Ga-Zn-O in the amorphous phase (Ga:Zn at. ratio 1:1), Zn atom (neighbours O at 1.91, 1.94, 1.98 and 2.00 Å; nearest metal Zn at 2.92 Å; 4.99 Å from the defect) at an O vacancy (charge +1; the missing O was bonded to 2 Ga and 1 Zn; nearest metals Ga at 1.8 Å, Zn at 2.2 Å, Ga at 2.9 Å, Zn at 2.9 Å and Ga at 3.2 Å) | r²SCAN (remark: a learned potential made the glass; this form is never the stable one in HSE06) | s contribution to the local spin moment in the PAW sphere 0.003 electrons | p-orbital spin population in the atom's PAW sphere 0.003 electrons | atomic d spin population ρd within the PAW radius 0.004 electrons
the gas-phase reaction GeMe3F → GeMe2F + Me | ωB97M-V//PBE0-D3(BJ) | bond dissociation enthalpy at 298 K 340.3 kJ mol⁻¹ | free energy change ΔG for the reaction at 298 K, 1 bar 290 kJ mol⁻¹ | free energy change ΔG for the reaction at 500 K, 1 bar 255 kJ mol⁻¹ | free energy change ΔG for the reaction at 700 K, 1 bar 220 kJ mol⁻¹